DFT results

Calculations on Ba2Mg2P2O (No. 139) with HSE06 yield a computed band gap of 1.06 eV. With PBEsol, we obtain for indium at the silver position in SrAg3Al2 (No. 191) (1 of 18 replaced) a density of states within about 0.4 eV of the Fermi level of 0.433 states/eV per atom. Calculations on a neutral boron interstitial defect in Sb3Te2S (No. 164) (supercell size: 48 atoms) with optB86b-vdW (remark: doubtful) yield a net spin moment of the cell of 0.000 μB and a largest spin moment on one atom of 0.000 μB. With r2SCAN+rVV10, we obtain for NiCu3O6 (No. 65) a density of states within about 0.4 eV of the Fermi level of 0.306 states/eV per atom, a spin polarisation near the Fermi level of -11.02 % and a largest spin moment on one atom of 0.950 μB. Calculations on Ti2CrCo (P4/mmm) with r²SCAN yield a computed band gap of 0.00 eV. Calculations on the (11-20) surface plane of BaMgCu2 (No. 194) (slab thickness = 9.0 Å) with r2SCAN+rVV10+SOC yield a work function of 2.94 eV. With PBEsol+SOC, we obtain for the (001) surface of VSnS4 (P21/c) (9.3 Å film) a density of states within about 0.2 eV of the Fermi level of 0.376 states/eV per atom, a largest spin moment on one atom of 1.647 μB and a largest orbital moment on one atom, in size of 0.028 μB. With PBEsol, we obtain for a neutral Ga-on-Al antisite (site 3 of 4) in Ga3Al4P6As (R3m) (56-atom cell) a computed widest gap near the Fermi level of 1.039 eV and a computed gap between filled and empty levels of 1.039 eV.